First-principles data

## InAlGa2TeSe3 [No. 8]
HSE06+D3(BJ) results
mean electron mass: 0.29 m_e

## K2Li2SSe [No. 99]
BLYP results
mean electron mass: 0.31 m_e

## MgZn4HgSe4Te2 [No. 8]
r2SCAN results
mean electron mass: 0.12 m_e

## In3GaSe2S2 [No. 8]
HSE06+D3(BJ) results
remark: doubtful
mean electron mass: 0.26 m_e

## Na3BiSe4 [I-42m]
SCAN results
mean electron mass: 0.49 m_e

## TlRbHgTe [No. 216]
PBEsol results
mean electron mass: 0.42 m_e

## PbZn3S2Se2 [No. 35]
PBEsol+D3 results
mean electron mass: 0.28 m_e

## LiZrIrGe [No. 216]
r2SCAN results
mean electron mass: 0.48 m_e

## Li2HgSiS2Se2 [No. 42]
HSE06 results
mean electron mass: 0.22 m_e

## Sr4O2SBr2 [No. 12]
rSCAN results
mean electron mass: 0.37 m_e

## Sr3Sc2O6 [No. 139]
PBEsol results
mean electron mass: 1.30 m_e

## Ge3S2BrCl [No. 8]
PBEsol results
mean electron mass: 0.25 m_e

## Pt3S5O [No. 146]
TASK results
remark: doubtful
mean electron mass: 0.57 m_e

## TiSi3C4 [No. 156]
r2SCAN results
mean electron mass: 0.92 m_e

## In2Al2SSe3 [No. 8]
rMS-RPBEl results
remark: doubtful
mean electron mass: 0.51 m_e

## Na2CaPbBr6 [R3]
PBEsol results
mean electron mass: 1.14 m_e

## CsNaMgSe2 [No. 119]
r2SCAN results
mean electron mass: 0.26 m_e

## KNa3Pt2H4 [No. 115]
LDA results
mean electron mass: 0.32 m_e

## Rb2SrSnTe4 [No. 121]
r2SCAN results
mean electron mass: 0.43 m_e

## Pb3Sn3Se2Te4 [No. 12]
mBEEF results
remark: doubtful
mean electron mass: 0.14 m_e

## KBeAs [No. 187]
r2SCAN results
mean electron mass: 0.49 m_e

## Sr2H4SeS3 [No. 8]
TASK results
remark: doubtful
mean electron mass: 0.75 m_e

## Au2CdSiTe4 [No. 121]
HSE06 results
mean electron mass: 0.04 m_e

## SrSnS3 [No. 167]
PBEsol results
mean electron mass: 0.53 m_e

## BaZnPH [P3m1]
r2SCAN results
mean electron mass: 0.22 m_e

## Bi2O2ClI [P4mm]
PBEsol results
mean electron mass: 0.36 m_e

## GaAlPSb [No. 25]
MS2 results
mean electron mass: 0.17 m_e

## CaMg2Se3 [No. 71]
PBEsol results
mean electron mass: 0.17 m_e

## Ag2AsOF5 [Imm2]
PBEsol results
mean electron mass: 0.53 m_e

## Ca2HgZnSe4 [No. 160]
PBEsol results
mean electron mass: 0.11 m_e

## YGaF6 [No. 225]
r2SCAN results
mean electron mass: 0.61 m_e

## Na2CdZn3AlGaS8 [No. 1]
TM results
mean electron mass: 0.23 m_e